First-principles data

Crystal; Space group; Case; Method; Result
tungsten disulfide; P63/mmc, #194; 2H polytype, in tension along [2-1-10], other stresses relaxed; r²SCAN+rVV10; "dilatation at 1% applied strain in tension 0.6 %; dilatation at 2.5% applied strain in tension 1.5 %; dilatation at 5% applied strain in tension 2.9 %; dilatation at 7.5% applied strain in tension 4.1 %; dilatation at 10% applied strain in tension 5.2 %; dilatation at 12.5% applied strain in tension 6.1 %"
cobalt monosilicide; P213, #198; B20 structure, in tension along [100], other stresses relaxed; r²SCAN; "dilatation at 1% applied strain in tension 0.5 %; dilatation at 2.5% applied strain in tension 1.1 %; dilatation at 5% applied strain in tension 2.4 %; dilatation at 7.5% applied strain in tension 3.6 %; dilatation at 10% applied strain in tension 4.9 %; dilatation at 12.5% applied strain in tension 6.3 %"
BAs; F-43m; under a constant hydrostatic pressure of 8 GPa, in tension along [111], other stresses relaxed, stress and strain counted from the hydrostatic state; r²SCAN; "dilatation at 15% applied strain in tension 12.7 %; dilatation at 17.5% applied strain in tension 15.0 %; dilatation at 18.8% applied strain in tension 16.2 %; dilatation at 20% applied strain in tension 17.4 %"
magnesium aluminate; Fd-3m, #227; spinel structure, in tension along [100], other stresses relaxed; r²SCAN; dilatation at 15% applied strain in tension 5.9 %
copper; Fm-3m, #225; periodically ordered alloy containing 1 Pt_Cu per 16 Cu lattice sites, neutral Cu15Pt cell of symmetry Im-3m, in tension along [110], other stresses relaxed; r²SCAN; dilatation at 10% applied strain in tension 1.5 %
germanium; Fd-3m, #227; periodically ordered alloy containing 1 As_Ge per 16 Ge lattice sites, neutral Ge15As cell of symmetry F-43m, in shear on (111) along [11-2], other stresses relaxed; r²SCAN; "volumetric strain at a shear strain of 1.4% 0.0 %; volumetric strain at a shear strain of 3.5% -0.1 %; volumetric strain at a shear strain of 7% -0.2 %; volumetric strain at a shear strain of 10.5% -0.6 %; volumetric strain at a shear strain of 14% -1.1 %; volumetric strain at a shear strain of 17.5% -1.2 %"